Computed values

When a near-interfacial V_O center in the Al2O3 (amorphous)/β-Ga2O3(-201) stack (1.1 Å into the β-Ga2O3 from interface 1, total charge 0, reaction: the O vacancy + H2 → 2 H on its cations) is calculated with hybrid DFT (HSE06) (remark: one path at one site in one model; not checked against measurements), the forward energy barrier is 0.25 eV, the reverse reaction barrier is 1.25 eV and the ΔE = E_final − E_initial is -1.00 eV.
We ran r2SCAN+rVV10 on a Cl atom (bonded to Si, and to Ru of the surface; one of 2 alike) of intact adsorbed Si2Cl6 on adsorbate-free Ru (0001) facet (coverage 0.99 per nm²) (remark: at best metastable, as a reacted form is lower) and found that its Cl–Si bond length is 2.07 Å, its chlorine–ruthenium bond distance to the surface is 2.61 Å and its height above the topmost non-hydrogen atom of the adsorbate-free surface is 2.6 Å.
When Si incorporated on the Ga sublattice paired with a native O interstitial in beta-Ga2O3 (charge 0, spin 1/2, on the Ga site with 4 O at a mean 1.84 Å, about C1 symmetry, nucleus: Si with 5 O at 1.69 to 1.76 Å, part of the defect, 1.7 Å from the atom with the most spin) is calculated with PBEsol on HSE06 geometries (remark: this charge is never the stable one; the isotropic part lacks core polarization), the A_iso(²⁹Si) is 27.8 MHz and the anisotropic ²⁹Si hyperfine constant b (A∥ = a + 2b) is -1.29 MHz.
We ran PBEsol on r2SCAN geometries on the I3 stacking fault, also called T2, on the (0001) plane in GaP in P63mc (remark: not checked against measurements) and found that its planar fault energy is -49.0 mJ/m².
When an ordered monolayer of the amine C6H7N (R-NH2 → RNH2*, R = phenyl) on Co(0001) (clean surface) is calculated with optB88-vdW on rev-vdW-DF2 geometries (remark: not checked against measurements; a small difference, which magnifies errors), the energy change per molecule added on taking the packing density from 3.17 to 3.81 per nm² (negative if energy is released) is -1.0 eV and the energy change per molecule added on taking the packing density from 3.81 to 4.76 per nm² (negative if energy is released) is 0.2 eV.
When a surface Zn atom (bonded to 4 O; 1.3 Å below the adsorbate-free surface's top heavy atom; one of 4 alike) beside reacted InMe3 (split into C2H6In (on O) and CH3 (on Zn)) on hydroxyl-covered wurtzite-type ZnO(0001) bearing 5.6 bridge-bonded OH groups per square nanometer (coverage 0.92 per nm²) is calculated with r2SCAN ΔSCF on r2SCAN+rVV10 geometries (remark: its lab check passed, but had no case like this; the slab has an unscreened polarization field; the slab's own field lowers the top's lines by roughly 0.2 eV against the substrate's; its calibration, in a metal, may not carry over; other products may be lower), the Zn 2p3/2 BE (vs. E_vac of the adsorbate-free surface, one-point calibration to experiment) is 1024.52 eV.
When the gas-phase electron-impact dissociative ionization e + VO(OH) → VO⁺ + OH + 2e is calculated with ωB97M-V//ωB97X-D3(BJ) (remark: not checked against measurements), the 0 K thermochemical threshold energy is 11.76 eV.
When an O atom (bonded to 3 Ga at 1.83 to 2.11 Å) in amorphous-phase InGaZnO4 (defect-free, quenched sample 1) is calculated with r2SCAN with semicore states (remark: such values missed their lab check; a learned potential made the glass), the ¹⁷O NMR quadrupolar coupling parameter C_Q is 6.07 MHz.
We ran transition-state theory on rev-vdW-DF2//r2SCAN+rVV10 on the reaction O-HfI3* + NH3 → O-HfI2(NH2)* + HI (co-reactant's ligand exchange; following O-H* + HfI4 → O-HfI3* + HI; the grafted Hf is bonded to one O and one OH of the surface) on hydroxylated (101) surface of α-cristobalite SiO2, 4.9 OH nm⁻², all single silanols (1.63 nm² cell) (remark: r2SCAN+rVV10 missed its lab check on barriers; a lower path may exist; the products lie above the transition state) and found that its log10 k (s⁻¹) for barrier crossing from the adsorbed state, 400 °C is 2.3.
When loss of hydrogen to the surface, cyclo[CH2CH2CH2CH2CH2]* → cyclo[CH2CH2CH2CH2CH]* + H*, on Al-terminated θ-CuAl2(001) is calculated with harmonic transition-state theory on RPBE//rev-vdW-DF2, the log10 k_b (s⁻¹ per site, unit coverages) at 300 °C is 3.5 and the log10 of the reactive sticking coefficient at 300 °C is -17.1.
We ran r2SCAN+rVV10 on bis(ethylbenzene)molybdenum adsorbed on a full inhibitor layer of trimethoxy(propyl)silane (bound by Si(nPr)(OMe)3 → SiC5H13O2* + CH2O* + ½ H2; 2.0 per nm²) on bare (110) face of tungsten (1.48 nm² cell) (remark: not checked against measurements; the reference layer relaxed to a lower form) and found that its molecular ΔE_ads (negative for binding) is -0.87 eV.
We ran ωB97M-V/SMD//B3LYP-D4 with no outer waters on the formation of [AlCl(H2O)5]²⁺ from [Al(H2O)6]³⁺ and Cl⁻ in aqueous solution with release of H2O (remark: this method missed its lab check; the method's mean absolute error on like measurements is 8.1 log units) and found that its log10 of the association constant at 25 °C is 7.0 and its ΔG°_rxn(25 °C) is -39.9 kJ/mol.
When anatase-type TiO2 with O-site co-doping by 1 N and 1 F per 8 formula units (lowest arrangement found, stress-free, space group Cmm2) is calculated with r2SCAN+rVV10 (remark: not checked against measurements), the average Ti bond length is 1.946 Å, the minimum bond length around Ti is 1.826 Å, the effective CN of Ti atoms is 5.8, the largest Ti displacement magnitude u_max from ideal positions is 0.13 Å, the largest O displacement magnitude u_max from ideal positions is 0.06 Å and the largest N displacement magnitude u_max from ideal positions is 0.00 Å.
When the band of the symmetric N-H stretch of NH2 bonded to Si (one mode per cell) at the reacting site before the step N-HfCl3* + NH3 → N-HfCl2(NH2)* + HCl (earlier: HfCl4 binds at N-H and loses Cl as HCl) on β-Si3N4(0001) with 6.0 NH2 and 6.0 NH per nm² (1.5 nm² cell) is calculated with r2SCAN+rVV10 (remark: such values missed their lab check in r2SCAN+rVV10), the harmonic vibrational wavenumber ν̃ is 3549 cm-1, the Morse-estimated fundamental ν_01 is 3392 cm-1 and the harmonic wavenumber ν̃ of the deuterated analogue (D instead of H) is 2568 cm-1.
When the reaction Zr(NMe2)4 → Zr(NMe2)3* + NMe2* (Zr(NMe2)4 = tetrakis(dimethylamido)zirconium) at a full inhibitor layer of butanethiol (bound by BuSH → C4H9S* + ½ H2; 6.1 per nm²), less one molecule per cell, on bare (111) face of copper (1.48 nm² cell, gas at 10 Pa) is calculated with transition-state theory on optB88-vdW//r2SCAN+rVV10 (remark: not checked against measurements; a higher saddle may lie on the way; a surface atom is drawn up, over an unknown barrier; an unconfirmed saddle; with estimated vibrations), the log10(k/s⁻¹) from the adsorbed state at 250 °C is -24.0.
We ran r2SCAN on r2SCAN+rVV10 geometries on a C atom (in C2H5O; bonded to 3 H and C) of reacted MeCHO (turned into C2H5O (with H from the slab, on Si)) on Si0.5Ge0.5(100)-(2×1), with one H on each dimer atom (coverage 0.82 per nm²) (remark: one random arrangement of the alloy; other products may be lower) and found that its ground-state partial charge on C from Bader analysis is 0.08 e, its net Bader charge of the core-ionized carbon atom, core-hole charge included is -1.07 e and its core-hole-induced increase in the adsorbate's Bader electron count (overestimates CT) is 0.11.